First-principles data

Q: What does r2SCAN meta-GGA give for Ti4Ni4Ge7 (I4/mmm)?
A: The lowest plasmon is 19.02 eV and the width of hyperbolic range is 0.00 eV.